* diffusion of the pair of substitutional Cl and a vacancy on Ni sites along the Σ9 (221)[1-10] symmetric tilt grain boundary in CsCl-type NiAl: RPBE (remark: not checked against measurements; the defect's lowest form includes an antisite, and might come apart) defect segregation energy with respect to bulk NiAl (negative = bound) -1.36 eV